First-principles data

## L12 TiCo3, biaxial ε∥ = +0.75%, (001) plane
MEAM (force field) results
lowest q = 0 optical phonon frequency ν_opt (minus sign if imaginary): 170.3 cm^-1

## ordered SnS0.25Se1.75 [P3m1]
BEEF-vdW results
directionally averaged hole effective mass (harmonic mean): 0.605 m0

## MgPb3Ga4O10 (magnesium lead gallium oxide) [P1]
r²SCAN results
formation enthalpy: -1.81 eV atom⁻¹

## PbSi3C3Sn [Pm], biaxial ε∥ = -2%, (001) plane
GGA-PBEsol results
density of electronic states g(E) within roughly 0.2 eV on either side of the Fermi level: 0.290 states/eV per atom
energy difference ΔE with respect to the unstrained lattice: 9.889 meV per atom
average in-plane stress (tensile positive): -5.143 GPa

## YSc2Rh3Ni3In3 [Imm2]
r²SCAN results
formation enthalpy: -0.61 eV atom⁻¹

## KSc2NbO6 (potassium scandium niobium oxide) [C2/m]
GGA-PBEsol results
mean atomic volume: 12.4 Å3/atom

## In2GaP3 [I-4m2], -2.25% biaxial strain in the (001) plane, other dimensions held
HSE results
computed minimum direct band gap: 1.881 eV

## Mo-Co compound MoCo3 [I4/mmm], at the lattice parameters of MoPt3
SevenNet-0 (machine-learned potential) results
remark: without LO-TO splitting
highest phonon wavenumber at q = 0 (without LO–TO splitting): 69 cm^-1

## Nb-Ni compound NbNi [P4/nmm]
r²SCAN results
remark: without LO-TO splitting
highest phonon wavenumber at q = 0 (without LO–TO splitting): 252 cm^-1

## BaPtSn2 [R-3m]
DFT-LDA results
remark: without LO-TO splitting
highest phonon wavenumber at q = 0 (without LO–TO splitting): 157 cm^-1

## CsAuMnTe2 (cesium gold manganese telluride) [Cmme]
GGA-PBEsol results
remark: not the ground state
K0: 18 GPa

## alpha-Ti, [0001] axis strained uniaxially by -1%
PET-MAD-S 1.6 (machine-learned potential) results
energy difference ΔE with respect to the unstrained lattice: 0.835 meV per atom
longitudinal stress in uniaxial tension (+) or compression (−): -1.568 GPa

## Sr-Mg-Zn-Ga compound SrMgZnGa2 [I-4m2]
GGA-PBEsol results
in-plane ρλ product: 16.51 10⁻¹⁶ Ω m²
c-axis resistivity–mean free path product: 10.79 10⁻¹⁶ Ω m²
polycrystalline Poisson's ratio ν (Hill average): 0.223
longitudinal wave velocity of the polycrystalline aggregate: 4.443 km/s
transverse sound velocity vt of the polycrystalline aggregate: 2.654 km/s
Debye temperature derived from elastic moduli: 314.9 K

## ScSb3Se2Te4 [Pm]
SevenNet-0+D3(BJ) (machine-learned potential) results
K0: 35 GPa

## CsGeF3 [P21/m]
GGA-PBEsol results
remark: doubtful: two programs disagree under PBEsol
directionally averaged hole effective mass (harmonic mean): 1.814 m0

## Na4RaP2 (sodium radium phosphide) [R-3m], [1-100] axis strained uniaxially by -1%
N12-SX results
mean atomic volume: 25.4 Å3/atom